1L NbOClI (NbOI2 prototype) with alternating Cl and I bridges and Cl-bridged metal dimers, homogeneous ferroelectric switching, lattice constants fixed, s the path length over all atoms
functional: r²SCAN+rVV10
remark: not checked against measurements
energy relative to the start at s = 0.04 Å: 1.9 meV per 8-atom cell
energy relative to the start at s = 0.07 Å: 7.1 meV per 8-atom cell
energy relative to the start at s = 0.12 Å: 11.8 meV per 8-atom cell
energy relative to the start at s = 0.17 Å: 7.6 meV per 8-atom cell
energy relative to the start at s = 0.22 Å: 4.9 meV per 8-atom cell